Within r2SCAN meta-GGA, the point defect V_{As}^{×} (site 4 of 4) in a sheet of GeAs2 (simulation box of 48 atoms) is found to have a valence band maximum below the vacuum level of 5.36 eV.

Within HSE06 hybrid DFT, HfWS4(1 0 0) surface (P21) (film 11.3 angstroms in thickness) (remark: doubtful) is found to have a valence band maximum below the vacuum level of 5.26 eV.

The (100) surface of CdZnS2 (Pmn21) (5.9 Å film) was studied in vdW-DF-C09, where its valence band maximum below the vacuum level equals 6.15 eV.

Within HSE06 hybrid DFT, KGeO6I(11-20) surface (P312) (film 10.1 angstroms in thickness) is found to have a valence band maximum below the vacuum level of 7.71 eV.

Within HSE06 hybrid DFT, NpCl3(0001) surface (P63/m) (film 8.4 angstroms in thickness) is found to have a valence band maximum below the vacuum level of 6.17 eV.

Within r2SCAN+rVV10+SOC, Y2Cu2O5(0 1 0) surface (C2/m) (film 7.8 angstroms in thickness) is found to have a valence band maximum below the vacuum level of 4.38 eV.

The (010) surface of Mg2GeSiO6 (P21/c) (5.0 Å film) was studied in HISS, where its valence band maximum below the vacuum level equals 7.85 eV.

AuAgBiSe3(0 1 0) surface (P21/m) (film 8.2 angstroms in thickness) was studied in MS-B86bl, where its valence band maximum below the vacuum level equals 4.87 eV.

A sheet of RaGa2Br6 (R3) (4 layers) was studied in HSE06+D3(BJ) (remark: doubtful), where its valence band maximum below the vacuum level equals 7.36 eV.

A thin film exposing the (110) face of CsH2N (thickness: approx. 10 Å, indexing: ordered cell) was studied in GGA-PBEsol, where its valence band maximum below the vacuum level equals 2.85 eV.

Within WC, Te(0 1 0) surface (P212121) (film 12.7 angstroms in thickness) is found to have a valence band maximum below the vacuum level of 4.58 eV. When Te (P3121) is measured, the ionisation energy is 4.9 eV (photoemission threshold).

Within PBEsol+D3(BJ), KCuH2(1 1 0) surface (C2/m) (film 12.5 angstroms in thickness) is found to have a valence band maximum below the vacuum level of 3.22 eV.

ordered AgTe0.5S0.5(1 0 0) surface (Cmc21) (film 11.1 angstroms in thickness) was studied in r2SCAN meta-GGA, where its valence band maximum below the vacuum level equals 5.00 eV.

Within LDA+U, a free-standing 2D crystal of CrOCl (Pmmn) (1-layer slab) is found to have a valence band maximum below the vacuum level of 6.69 eV.

A free-standing 2D crystal of ZrSSe (P2/m) (3-layer-thick film) was studied in r2SCAN+D3(BJ), where its valence band maximum below the vacuum level equals 6.20 eV.

A free-standing 2D crystal of ordered PtS1.5Se0.5 (P21/m) (1-layer slab) was studied in DFT-LDA, where its valence band maximum below the vacuum level equals 6.38 eV.

A (100) film of Cs2MoOF5 (about 10 Å thick ({110} on the underlying cubic axes), with Br for the outermost F) was studied in vdW-DF-cx, where its valence band maximum below the vacuum level equals 4.97 eV.

Fe2Nb2O7(1 1 0) surface (C2/m) (film 10.0 angstroms in thickness) was studied in r2SCAN meta-GGA, where its valence band maximum below the vacuum level equals 4.77 eV.

The (010) surface of PbCd3Se2Te2 (Amm2) (5.0 Å film) was studied in GGA-PBEsol, where its valence band maximum below the vacuum level equals 5.13 eV.

ordered GeS0.4Se0.4Te0.2(0 1 0) surface (Cm) (film 7.8 angstroms in thickness) was studied in rev-vdW-DF2, where its valence band maximum below the vacuum level equals 4.95 eV.

Within WC, the point defect Bi_{Sn} (6-fold site) in a sheet of Sn2O3 (1 out of 12) (remark: doubtful) is found to have a valence band maximum below the vacuum level of 5.44 eV.

The (11-20) surface of HgGeSe (P3m1) (9.8 Å film) was studied in GGA-PBEsol, where its valence band maximum below the vacuum level equals 4.64 eV.

Within r2SCAN+rVV10, Pb2SnS2Se(11-20) surface (P-3m1) (film 8.4 angstroms in thickness) is found to have a valence band maximum below the vacuum level of 4.63 eV.

Within r2SCAN meta-GGA, Hg3Se2Te(0 1 0) surface (Cc) (film 13.3 angstroms in thickness) is found to have a valence band maximum below the vacuum level of 5.29 eV.